formula  symmetry  system  functional  remark  γ_surf [J/m^2]
Sr2MnO3F  P4/nmm  (100) surface, 3.8 Å film  DFT-HSE06  not the ground state; doubtful: it includes the strain energy of another functional's geometry  0.73